W3TaS4Se4 (Imm2, #44), -2.4% biaxial strain in the (010) plane; HISS; density of states within about 0.4 eV of the Fermi energy 0.223 states/eV per atom
TiVSn2S8 (P-3m1), -2.4% biaxial strain in the (0001) plane; rVV10; magnetic moment per atom 0.08 Bohr magnetons per atom
Sc3Ir2Ag3 (P-62m); r²SCAN+SOC; density of states within about 0.2 eV of the Fermi energy 0.437 states/eV per atom
Cr2IrSbO8 (Cmmm, #65), +1.5% uniaxial strain along [001]; MGGAC (remark: doubtful); magnetic moment per atom 0.33 Bohr magnetons per atom
Al5Ni3 (C2/m, #12), -3% biaxial strain in the (001) plane; r2SCAN meta-GGA; density of states within about 0.2 eV of the Fermi energy 0.309 states/eV per atom; elastic strain energy 14.44 meV per atom; average of the two in-plane principal stresses (tension taken as positive) -5.727 GPa
In2Al3AuSe8 (P-4, #81); mBJ; energy at which optical absorption first reaches 10 per micrometre 3.058 eV; reflectivity at 589 nm 21.02 %; real part of the complex refractive index at 589 nm 2.682; imaginary refractive index (589 nm) 0.160; real part of the complex refractive index at 193 nm 2.543; imaginary refractive index (193 nm) 1.737
Pd3InSn2 (P6/mmm), P6/mmm order with 30% unlike pairs; r2SCAN meta-GGA; volume 20.3 Å³/atom
ZnNiPt2 (Pmmm, #47), spins alternating (010) planes; r2SCAN meta-GGA; density of states within about 0.4 eV of the Fermi energy 0.723 states/eV per atom; highest spin magnetic moment among all atomic sites 0.974 μB; total energy minus that of the run with ferromagnetic starting moments 35.75 meV per Ni atom
Sn2MoNbS8 (C2/m, #12); DFT (PBEsol); heat of formation -0.60 eV atom⁻¹
AgC2N3 (Pnma, #62), at 2 GPa; M06-HF; computed lowest direct bandgap 10.84 eV
TlSe-type In0.5Ga0.5Se (I4/mcm, #140), started as I4cm; DFT (PBEsol); computed VBM–CBM gap 0.00 eV
RuAg (P4/mmm, #123); MS2 (remark: doubtful); volume 15.2 Å³/atom
GaZn4Cu5 (P4/mmm, #123), on the lattice of Cu5Zn4Sn; r²SCAN+SOC; computed VBM–CBM gap 0.00 eV
Ni5Pd (P-62m, #189); SevenNet-0 (machine-learned potential); heat of formation 0.04 eV atom⁻¹
Ir2ScHf (P42/mmc, #131); CHGNet 0.3.0 (machine-learned potential); volume 17.4 Å³/atom
Ti2WO6 (C2, #5); DFT-LDA (remark: doubtful: it includes the strain energy of another functional's geometry); heat of formation -2.66 eV atom⁻¹
CuNi2Au4Co (P4mm, #99); HSE06 hybrid DFT (remark: doubtful: the cell isn't fully relaxed); density of states within about 0.2 eV of the Fermi energy 0.437 states/eV per atom; spin polarization P close to the Fermi level -46.73 %; highest spin magnetic moment among all atomic sites 2.471 μB
InKSe2 (R-3m, #166); HSE06 hybrid DFT; heat of formation -0.97 eV atom⁻¹
Sc2Sr2O5 (P4/mmm, #123), -2.25% biaxial strain in the (100) plane, other dimensions held; HSE06 hybrid DFT; mean nearest-neighbour (NN) spacing 2.146 angstrom; minimum first-shell coordination distance d_min of Sc 1.930 angstrom; largest Sc–ligand distance in the first coordination shell 2.048 angstrom
Pb4Cd2I11Br (Pm, #6), on the lattice of Sr2Pb4I11Br; rVV10; mean nearest-neighbour (NN) spacing 3.210 angstrom; ⟨d⟩ from the Cd site to its 6 NNs 3.098 angstrom
GaB3N3As (P3m1, #156); DFT (PBEsol); volume 9.1 Å³/atom
Pb4GeTe5 (R-3m, #166); r2SCAN meta-GGA; heat of formation -0.39 eV atom⁻¹
Ag2ScO4 (I41/a, #88), on the lattice of ScCu2O4; r2SCAN meta-GGA; mean nearest-neighbour (NN) spacing 2.012 angstrom; ⟨d⟩ from the Ag site to its 4 NNs 1.996 angstrom
HfCdCu3O6 (R3m, #160); vdW-DF-C09; magnetic moment per atom 0.00 Bohr magnetons per atom